DFT results

According to rev-vdW-DF2, SiCl2OC(CH3)(CHC(CH3)(O)) adsorbed on Sc/Si-terminated ScSi(010) (axes c < a < b) has a net QTAIM charge on the adsorbate of -2.11 e, an adsorption-induced work function shift Δφ for a surface area of 1.6 nm² per adsorbate of 0.80 eV and a harmonic ν_max of the adsorbate of 3046 cm-1.
According to rev-vdW-DF2, SiH3SiH2SiH2 adsorbed on Si-terminated C54-TiSi2(111) precovered with 5.9 I per nm² (1.36 nm² cell) (remark: the surface itself rearranges; an adsorbed state may be short-lived; the layer has a lower arrangement that the search missed) has a net QTAIM charge on the adsorbate of -0.39 e, a ΔWF on adsorption of -0.02 eV and a harmonic ν_max of the adsorbate of 2173 cm-1.
At the r2SCAN+rVV10 level, BCl3(ads) on clean Au(111) (non-dissociative adsorption, θ = 0.86 nm⁻²) (remark: the real surface's reconstruction is left out) shows a net atoms-in-molecules (Bader) charge on the adsorbate of 0.00 e and an adsorbate-induced work-function shift, Δφ of -0.26 eV.
At the rev-vdW-DF2 level, H2O adsorbed on Rh(111) precovered with 2.5 Me-amd per nm² (1.57 nm² cell, Me-amd: N,N'-dimethylacetamidinate) shows a net QTAIM charge on the adsorbate of -0.07 e, a ΔWF on adsorption of 0.21 eV and a harmonic ν_max of the adsorbate of 3614 cm-1.
According to rev-vdW-DF2, Si2H6 adsorbed on Si-terminated tetragonal MoSi2(112) precovered with 1.8 C6H6 per nm² (1.65 nm² cell) has a net QTAIM charge on the adsorbate of -0.03 e, a ΔWF on adsorption of 0.01 eV and a harmonic ν_max of the adsorbate of 2152 cm-1.
According to rev-vdW-DF2, adsorbed MoOCl4 on the silicon-terminated (110) surface of Mo3Si already bearing 3.0 N(CH3)2 per square nanometer (1.35 nm² surface supercell) has a net QTAIM charge on the adsorbate of -2.37 e, a ΔWF on adsorption of 1.24 eV and a harmonic ν_max of the adsorbate of 572 cm-1.
At the rev-vdW-DF2 level, adsorbed AlH(CH3) on the aluminum-terminated (110) surface of Al3Ti already bearing 3.6 N(CH3)2 per square nanometer (1.4 nm² surface supercell) (remark: the layer rearranges into a higher form than its reference, and a lower one may exist) shows a net QTAIM charge on the adsorbate of 0.07 e, a ΔWF on adsorption of 0.02 eV and a harmonic ν_max of the adsorbate of 2986 cm-1.
According to r2SCAN+rVV10, AlEt3 adsorbed on fluorinated bixbyite Y2O3(111), with 3.1 bridging F per nm² (non-dissociative adsorption, θ = 0.52 nm⁻²) has a net atoms-in-molecules (Bader) charge on the adsorbate of 0.03 e and a shift in the local vacuum level above the surface upon adsorption of 0.22 eV.
According to rev-vdW-DF2, W(CH3)Br4 adsorbed on the W(110) surface (remark: some starts fell apart, so it may be short-lived) has a net QTAIM charge on the adsorbate of -1.40 e, an adsorption-induced work function shift Δφ for a surface area of 1.14 nm² per adsorbate of 0.26 eV and a harmonic ν_max of the adsorbate of 2909 cm-1.
According to r2SCAN+rVV10, CH4 on a fluorinated bixbyite In2O3(111) slab with 10.1 surface F per nm² (non-dissociative adsorption, θ = 0.56 nm⁻²) (remark: one of several forms of this termination) has a net atoms-in-molecules (Bader) charge on the adsorbate of 0.04 e and a shift in the local vacuum level above the surface upon adsorption of -0.13 eV.
According to rev-vdW-DF2, Ru(CH2CHCHCH2)(PhEt) adsorbed on Ru(10-15) precovered with 1.2 PhEt per nm² (1.69 nm² cell, PhEt: ethylbenzene) (remark: an adsorbate's ring lies on the surface, and has nearly left its metal) has a net QTAIM charge on the adsorbate of -0.88 e, a ΔWF on adsorption of -0.37 eV and a harmonic ν_max of the adsorbate of 3083 cm-1.
According to r2SCAN+rVV10, adsorption structure of CF on unterminated cubic TaN(100), distorted (non-dissociative adsorption, θ = 0.65 nm⁻²) (remark: distant slab atoms move, so it may depend on the cell's size; the thin slab distorts; the surface is metastable, as it has a lower form; at best metastable, as a reacted form is lower in r2SCAN+rVV10) has a net atoms-in-molecules (Bader) charge on the adsorbate of -0.51 e, an adsorbate-induced work-function shift, Δφ of 0.28 eV and a modulus of the adsorbate's Hirshfeld-projected spin magnetic moment of 0.00 μB.
According to rev-vdW-DF2, CH2C(O)CHCHCHCH adsorbed on the Pt(111) surface has a net QTAIM charge on the adsorbate of -0.04 e, an adsorption-induced work function shift Δφ for a surface area of 1.29 nm² per adsorbate of -0.48 eV and a harmonic ν_max of the adsorbate of 3051 cm-1.
According to rev-vdW-DF2, Al(CH3)3 adsorbed on Al-terminated γ-TiAl(110) precovered with 17.5 F per nm² (1.37 nm² cell) (remark: the surface itself rearranges; an adsorbed state may be short-lived; the layer has a lower arrangement that the search missed; the search may have missed a lower arrangement of the layer; may include a further rebuilding of the surface) has a net QTAIM charge on the adsorbate of 0.05 e, a ΔWF on adsorption of 0.71 eV and a harmonic ν_max of the adsorbate of 2997 cm-1.
According to rev-vdW-DF2, Al(CH3CH(CH2)CH3)3 adsorbed on Al-terminated RuAl(100) precovered with 11.2 F per nm² (1.61 nm² surface supercell) (remark: the surface itself rearranges; an adsorbed state may be short-lived; only a state on top of the layer, and a chemisorbed one may have been missed; the search may have missed a lower arrangement of the layer) has a net QTAIM charge on the adsorbate of 1.00 e, a ΔWF on adsorption of -0.80 eV and a harmonic ν_max of the adsorbate of 3048 cm-1.
At the rev-vdW-DF2 level, Ni(dmap) adsorbed on Al/Ni-terminated NiAl(110) precovered with 5.3 Al(CH3) per nm² (0.94 nm² cell, dmap: 1-dimethylamino-2-propoxide) shows a net QTAIM charge on the adsorbate of -1.08 e, a ΔWF on adsorption of -0.68 eV and a harmonic ν_max of the adsorbate of 3082 cm-1.